r2SCAN predicts that a film of Zr₅Pb₃ on AlGaN₂(0001̄) has an interface energy per unit area of 0.39 J/m². r2SCAN predicts that the 197Au Mössbauer effect in CaAu₄Zn₂ (I4/mmm) has a Mössbauer quadrupole splitting of gold of 1.70 mm/s, a zz component of the Au electric-field-gradient tensor in its principal axis system of 16.0 ×10²¹ V/m² and an Au-site field-gradient asymmetry parameter of 0.19. r2SCAN predicts that HfMnPt₂ (P4/mmm) has a zz component of the Hf electric-field-gradient tensor in its principal axis system of -6.48 ×10²¹ V/m², a Hf quadrupolar coupling constant CQ (absolute value) of 528 MHz, a highest NQR transition frequency for Hf of 113 MHz and a zz component of the Mn electric-field-gradient tensor in its principal axis system of -0.05 ×10²¹ V/m². r2SCAN with HSE06 band edges gives the Ce_U defect in delta-uranium trioxide (in equilibrium with the host's decomposition products) (remark: The perfect crystal gains by a distortion that a defect or a carrier set off in another calculation, so it is probably unstable at 0 K, and these numbers are for the undistorted form) a formation energy E_f of the defect with charge +1 for a Fermi level at the top of the valence band of 2.02 eV. r2SCAN gives Nb3Au2 (I4/mmm) a zz component of the Au electric-field-gradient tensor in its principal axis system of -9.14 ×10²¹ V/m², an Au-site field-gradient asymmetry parameter of 0.00, an Au quadrupolar coupling constant CQ (absolute value) of 121 MHz and a highest NQR transition frequency for Au of 60.4 MHz. r2SCAN shifted to the HSE06 gap gives CaAg3F6 (Cmmm) an optical absorption coefficient for vertical transitions at a wavelength of 589 nm of 29 per μm. r2SCAN + spin-orbit coupling gives Sr₂MnPt₇P₃ (I4̄m2) a magnetocrystalline anisotropy K of -1.34 MJ/m³ and an E_MAE of -1.9 meV per magnetic atom. HSE06 gives W on Hf's site next to interstitial O in monoclinic HfO2 (P21/c) (remark: the host may rearrange around W_Hf–O_i(-4); shallow levels aren't counted) a min. stable charge state of -4 e. DD-RSH-CAM predicts that the N_Ge defect in orthorhombic dicalcium germanide has a transition level ε(+/0) measured from the VBM of 0.47 eV and a transition level ε(+/0) measured down from the CBM of 0.22 eV. r2SCAN predicts that Ba₂Pd₃Au (R3̄m) has a zz component of the Au electric-field-gradient tensor in its principal axis system of -34.9 ×10²¹ V/m², an Au-site field-gradient asymmetry parameter of 0.00, an Au quadrupolar coupling constant CQ (absolute value) of 462 MHz and a highest NQR transition frequency for Au of 231 MHz. r2SCAN gives Rh₄Cu₃Ge (I4/mmm) a Curie point of 170 K, a mean-field transition temperature TMF of 207 K, a Curie–Weiss temperature of 207 K, a spin wave stiffness D of 663 meV Å² and a magnetic exchange stiffness (Aex) of 4.6 pJ/m. r2SCAN+rVV10 predicts that the 197Au Mössbauer effect in C₁₁H₂₁AuCl₄N₂ (Cmc2₁) has a Mössbauer quadrupole splitting of gold of 0.84 mm/s, a zz component of the Au electric-field-gradient tensor in its principal axis system of 7.94 ×10²¹ V/m² and an Au-site field-gradient asymmetry parameter of 0.06. r2SCAN + spin-orbit coupling predicts that p-type conduction in Ru₂B₃ (P6₃/mmc) (remark: The undoped crystal's own electrons and holes change the coefficient by 10 μV/K or more up to 10²¹ per cm³ at 300 K, up to 10²¹ at 600 K and up to 10²¹ at 900 K, and the second set's often at heavier doping and lower temperature too. Those values hang on the overlap, and on giving electrons and holes the same relaxation time. r2SCAN can close a real gap) has a peak τ-scaled power factor σS²/τ at 600 K of 0.87 ×10¹⁰ W/(m K² s) and a peak τ-scaled power factor σS²/τ at 900 K of 1.7 ×10¹⁰ W/(m K² s). r2SCAN + spin-orbit coupling predicts that NbVO₄ (C2/c) has an orbital moment of V with magnetisation in the [1 0.04 0.57] direction of -0.031 μB and an orbital moment of V with magnetisation in the [0.28 −0.13 1] direction of -0.032 μB. r2SCAN with HSE06 band edges predicts that K on Ba's site in BaZrO3 (I4/mcm) (in the growth that favours it most) has a defect formation energy E^f for a mid-gap Fermi level of -0.60 eV. r2SCAN predicts that BaLa₂Ru (Pmmn) has a V/N of 39 Å^3/atom. r2SCAN gives TiVMn₂ (P4/mmm) a Curie point of 1950 K, a mean-field transition temperature TMF of 2760 K, a Curie–Weiss temperature of -3230 K, a magnon band width of 1230 meV, a spin wave stiffness D of 5170 meV Å² and a magnetic exchange stiffness (Aex) of 38 pJ/m. r2SCAN gives the 197Au Mössbauer effect in MnAuZn₂ (I4/mmm) a Mössbauer quadrupole splitting of gold of 0.91 mm/s, a zz component of the Au electric-field-gradient tensor in its principal axis system of 8.55 ×10²¹ V/m² and an Au-site field-gradient asymmetry parameter of 0.00. r2SCAN with HSE06 band edges gives F on O's site in MgSb2O4 (P42/mbc) (site 8h at 0.13 0.4 0) a transition level ε(0/−) measured down from the CBM of 0.17 eV. r2SCAN + spin-orbit coupling gives VMnB₄ (P6/mmm) a local orbital moment on Mn for spin quantisation along the c axis of 0.007 μB and an orbital moment μL of Mn for spins parallel to the a axis of -0.002 μB. r2SCAN+rVV10 gives HgCd2Te2Se (Cmc21) a root-mean-square displacement of tellurium atoms along a at 298 K of 0.144 Å, an rms displacement of Te along the b axis at 298 K of 0.142 Å, a 298 K rms displacement ⟨u_c²⟩^(1/2) of tellurium atoms of 0.138 Å, a root-mean-square displacement of selenium atoms along a at 298 K of 0.135 Å, an rms displacement of Se along the b axis at 298 K of 0.146 Å and a 298 K rms displacement ⟨u_c²⟩^(1/2) of selenium atoms of 0.147 Å. r2SCAN+rVV10 gives alpha-iodic acid (temperature: 300 K) a four-phonon scattering as a percentage of all scattering of heat-carrying phonons of 7 and a coherence contribution to lattice thermal conductivity in percent of 12. r2SCAN+U gives CuMnFe4O8 (F-43m) a normalized first moment of the occupied O 2p projected density of states about EF of -3.66 eV. r2SCAN gives a film of Pt₃Si on SiGe(110) an interface energy per unit area of -0.31 J/m².